Computed values

r²SCAN+rVV10 predicts that Y3Te2Se2(001) (C2/m, monoclinic) has a surface energy of 0.5 J/m². r²SCAN+rVV10 predicts that SrPtIn4(021) (Cmcm, orthorhombic) has a surface energy of 1.0 J/m². r2SCAN predicts that the (011) surface of RbNbTeO6 (Imma) (remark: may be polar) has a surface energy of 1.1 J/m². r2SCAN gives NiCoS4(001) (P21/c, monoclinic) a surface energy of 0.5 J/m². r2SCAN predicts that SrAlSiN3(100) (Cc, monoclinic) (remark: may be polar) has a surface energy of 1.9 J/m². r2SCAN gives the (010) surface of Nb3BeC (Cmcm) a surface energy of 2.8 J/m². r2SCAN predicts that Li3AgS2(112) (Ibam, orthorhombic) has a surface energy of 0.6 J/m². r²SCAN+rVV10 gives La3GdO(111) (Pm-3m, cubic) a surface energy of 1.0 J/m².